First-principles data

[r2SCAN] hexagonal Y2TlC in No. 194: enthalpy of formation = -0.51 eV per atom
[r2SCAN+D4] beta-CuI in No. 164, no spin: enthalpy of formation = -0.17 eV per atom [measured: CuI (marshite, F-43m): formation enthalpy = -67.8 kJ/mol (298 K)]
[r2SCAN] D019 Ti3In: enthalpy of formation = -0.18 eV per atom
[r2SCAN] PaPtP in P-6m2: enthalpy of formation = -1.26 eV per atom
[r2SCAN+rVV10] monoclinic La3Ge2Br2Cl in No. 12, no spin: enthalpy of formation = -1.73 eV per atom
[HSE06] KLuSe2 in R-3m: enthalpy of formation = -1.91 eV per atom
[r2SCAN+rVV10] orthorhombic K3NbWO7 in No. 58: enthalpy of formation = -2.55 eV per atom
[r2SCAN+rVV10] hexagonal TiTe in No. 187: enthalpy of formation = -0.73 eV per atom
[LDA] LiSr2AuSb2 in P-6m2: enthalpy of formation = -0.97 eV per atom
[r2SCAN] RbSbCl2F4 in C2/m: enthalpy of formation = -2.27 eV per atom
[r2SCAN] Bi2O2(TeO3) in Aem2: enthalpy of formation = -1.27 eV per atom
[r2SCAN+rVV10] tetragonal HgZnGeTe4 in No. 82: enthalpy of formation = -0.20 eV per atom
[r2SCAN] orthorhombic Li6Tl2Si in No. 65: enthalpy of formation = -0.19 eV per atom
[r2SCAN] tetragonal Ba2Ag3Ge5 in No. 132: enthalpy of formation = -0.34 eV per atom
[r2SCAN] monoclinic Ti4OS7 in No. 11: enthalpy of formation = -1.70 eV per atom
[r2SCAN] orthorhombic Nd3GaO6 in No. 36: enthalpy of formation = -3.29 eV per atom
[r2SCAN] Be4PdO5 in P42/mmc: enthalpy of formation = -2.44 eV per atom
[r2SCAN] tetragonal ScPb in No. 141: enthalpy of formation = -0.52 eV per atom
[r2SCAN+rVV10] Rb2ZrSF4 in Immm: enthalpy of formation = -3.20 eV per atom
[r2SCAN] tetragonal CsIClF in No. 99: enthalpy of formation = -1.63 eV per atom
[r2SCAN] cubic Li2PdTe in No. 225: enthalpy of formation = -0.65 eV per atom
[PBEsol] cubic Hf2ReOs in No. 225: enthalpy of formation = -0.47 eV per atom
[r2SCAN] trigonal NaCuCdS2 in No. 156: enthalpy of formation = -0.81 eV per atom
[r2SCAN+rVV10] tetragonal CsPt4Si4 in No. 87: enthalpy of formation = -0.66 eV per atom